monoclinic ZrO2, La–Y defect pair (La_Zr–Y_Zr), charge -1, spin 1/2, about C1 symmetry, nucleus: Zr with 7 O at 2.04 to 2.34 Å, 4.02 Å from the atom with the most spin; r²SCAN on HSE06 geometries (remark: this charge is never the stable one; the isotropic part is numerically unsure by about 3 MHz; the isotropic part lacks core polarization; in a test radical the isotropic part was over 25% off the all-electron value); ⁹¹Zr isotropic hyperfine coupling constant -6.58 MHz